Within r²SCAN+U, Cd2Cr3O8 (P-1) is found to have an other spins edge below the valence band top of 1.00 eV and an other spins edge above the conduction band bottom of 1.76 eV.
Within r2SCAN, hexagonal SrYbSi4N7 (P6_3mc, hexagonal) is found to have an other spins edge below the valence band top of 0.03 eV and an other spins edge above the conduction band bottom of 3.07 eV.